Calculations on the decomposition of surface-bound CH3CO to surface-bound CH3C and oxygen adatom on Co(0001) with harmonic transition-state theory on optB88-vdW//rev-vdW-DF2 (remark: the same calculation in rev-vdW-DF2 missed its lab check on barriers) yield a log10 of the forward rate constant in s⁻¹ at 200 °C of 6.1, a log10 of the forward rate constant in s⁻¹ at 300 °C of 7.3, a log10 of the forward rate constant in s⁻¹ at 400 °C of 8.1 and a log10 of the site-normalized backward rate constant in s⁻¹ at unit coverages, 300 °C of 0.3.